Calculations on a Zn atom (bonded to 4 O; 1.98 Å from the defect) at an O vacancy holding one H (charge +1; as H on metal; the missing O was bonded to 1 Ga and 3 Zn; nearest metals Zn at 1.9 Å, Ga at 2.0 Å, Zn at 2.0 Å, Zn at 2.4 Å and Zn at 3.1 Å) in amorphous Ga-Zn mixed oxide with a molar Ga-to-Zn ratio of 1:5 with LAK on r2SCAN geometries (remark: such values missed their lab check; a learned potential made the glass; the sign means little, as η is near 1) yield a nuclear quadrupole coupling constant C_Q of ⁶⁷Zn of -19.8 MHz.
With RPBE//r2SCAN+rVV10, we obtain for the reaction 1/2 H2(g) → H(surface) on initially bare rutile SnO2(110), after adsorbing 14.0 H per nm² (1.29 nm² cell) (remark: not checked against measurements; a rebuilt layer, which a real surface needn't reach; electrons probably enter the slab's conduction band, so it's sensitive to the cell and method; sensitive to the slab's thickness) an integral reaction energy at this coverage, averaged from zero coverage of -0.50 eV and an average ΔE of reaction over the coverage range from 9.3 per nm² to the present coverage of -0.30 eV.
With HSE06 ΔSCF on r2SCAN+rVV10 geometries, we obtain for a Cl atom (in Cl3Ge; bonded to Ge, and to Hf of the surface; one of 2 alike) of reacted GeCl4 (split into Cl3Ge (on Hf and O) and Cl (on Hf)) on clean monoclinic HfO2(-111) slab (adsorbed at a surface density of 0.76 × 10¹⁴ per cm²) (remark: its lab check passed, but had no case like this; other products may be lower) a Cl 2p3/2 binding energy (referenced to the vacuum level of the adsorbate-free surface, calibrated to one measured line) of 205.60 eV.
Calculations on the band of the Si-N stretch of NH2 bonded to Si (mixed with the motion of the slab's own bonds; the higher in wavenumber of 2 such; one mode per cell) at the reacting site after the step N-H* + HfCl4 → N-HfCl3* + HCl on a-Si3N4 surface model with NH2 and NH terminations (areal densities of 4.3 and 4.3 nm⁻², respectively) (cell area 1.2 nm²) with rev-vdW-DF2 (remark: one small patch, and a learned potential made the glass; the product may have lower forms) yield a mean length of the bonds involved in the stretch of 1.704 Å.
Calculations on a free-standing (001) film of 6 cation layers cut from polar orthorhombic (Pca21) ZrO2 (polar axis c, 1×2 cell, with 2 × (OH⁻ added on the positive face and H⁺ added on the negative face), doped with 1 La for Zr and 1 F for O per 53 Å² cell, dopants in the outermost cation layer at the polarization's positive face) with LDA on r2SCAN+rVV10 geometries (remark: not checked against measurements; sensitive to the arrangement of H) yield a change in vacuum-level offset upon doping (positive-polarization face minus negative-polarization face) of 0.12 eV.
With HSE06 hybrid DFT, we obtain for interstitial manganese (Mn_i) in AlInP2 (P-4m2) (remark: a lower state may be missing; less sure for a partly filled d or f shell; this method missed its lab check) an E(2+/+) - E_VBM of 1.55 eV, an E_CBM - E(2+/+) of 0.72 eV, an E(+/0) - E_VBM of 2.15 eV and an E_CBM - E(+/0) of 0.11 eV.
With HSE06 on r2SCAN+rVV10 geometries, we obtain for P21/c Hf0.5Zr0.5O2 with 6.25% of the cations replaced by Ca, charge-balanced by O vacancies at 3.12% site concentration (coherent with the (111) plane of the polar phase at +2% biaxial strain, in its own most stable orientation, one SQS supercell (Hf15Zr15Ca2O62)) (remark: not checked against measurements) a highest occupied state relative to that of the polar Pca2_1 film (anion alignment) of -0.20 eV and a conduction band edge relative to that of the polar Pca21 film, with levels aligned at the anions of -0.09 eV.
Calculations on the surface reaction CH3CH_ads → CH3_ads + CH_ads over Rh(100) with harmonic transition-state theory on RPBE//rev-vdW-DF2 yield a log10 of the forward rate constant in s⁻¹ at 200 °C of 2.3, a log10 of the forward rate constant in s⁻¹ at 300 °C of 4.2, a log10 of the forward rate constant in s⁻¹ at 400 °C of 5.6 and a log10 of the reverse reaction rate per site in s⁻¹ at unit coverages and 300 °C of 0.8.
Calculations on the reaction Al(C2H5)2(hfac)* → Al(C2H5)2* + hfac* on Al/Cu-terminated θ-CuAl2(101) (hfac: hexafluoroacetylacetonate) with r2SCAN+rVV10//rev-vdW-DF2 (remark: this method puts whole depositions too far uphill; the surface itself rearranges) yield a ΔE_r (each adsorbed species calculated separately) of 0.64 eV.
With LAK on r2SCAN geometries, we obtain for cubic BN (F-43m) with a 6.25% C fraction on the N sublattice (5.3×10²¹ cm⁻³) (neutral dopants arranged periodically, fixed undoped r2SCAN cell, without spin-orbit interaction) (remark: not checked against measurements; the mass is rough, as the band is strongly mixed) a doped-to-undoped band velocity ratio at the Fermi surface, corrected for supercell band folding of 0.96.
With r2SCAN meta-GGA, we obtain for an O atom (bonded to 1 In and 2 Ga; 2.65 Å from the defect) (the lower in coupling of 2 such) at interstitial H (charge -1; as H on metal; nearest metals Ga at 1.6 Å, In at 2.0 Å, In at 3.3 Å, Ga at 3.4 Å and Ga at 3.5 Å) in amorphous In-Ga mixed oxide with a molar In-to-Ga ratio of 1:5 (remark: such values missed their lab check; a learned potential made the glass; usually not the lowest form at this charge; the sign means little, as η is near 1) a ¹⁷O QCC (C_Q) of -4.25 MHz and an asymmetry parameter of the nuclear quadrupole interaction of 0.95.
Calculations on the scandium–vacancy complex (Sc_Si–V_C) in 4H-carborundum (4H polytype, charge 0, spin 1/2, on the hexagonal site of C and the quasi-cubic site of Si, about Cs symmetry, nucleus: Si with 4 C at 1.88 to 1.89 Å, 6.28 Å from the atom with the most spin, mean of 2 alike) with DD-PBE0 on HSE06 geometries yield a spin-up minus spin-down electron count in the atom's Voronoi cell of 0.010 electrons.